Calculations on cubic FeNaCs2F6 [Fm-3m] with r2SCAN+U yield an electric field gradient Vzz at Cs of 0.00 ×10²¹ V/m², an electric field gradient Vzz at Na of 0.00 ×10²¹ V/m², an electric field gradient Vzz at Fe of 0.00 ×10²¹ V/m², an electric field gradient Vzz at F of 7.04 ×10²¹ V/m² and a η of the EFG at F of 0.00.